DFT results

| Formula | Symmetry | experiment | Method | Remark | Result |
|---|---|---|---|---|---|
| hexagonal molybdenum(IV) sulfide (MoS2) | P63mc, no. 186 | - | LDA | - | N(E) within ~0.2 eV of EF 0.412 states/eV per atom |
| orthorhombic silicon(IV) selenide (SiSe2) | C2221, no. 20 | - | rev-vdW-DF2 | - | computed minimum direct band gap 1.710 eV |
| Ba3GeO5 | P-43m | - | LDA | doubtful | mh* (harmonic average over directions) 0.963 mₑ |
| LaC2 | Fm-3m | LaC2 (tI6 (CaC2 type), I4/mmm): band gap = 0 eV (a metal, no gap) | LDA | - | computed band-gap energy 0.00 eV |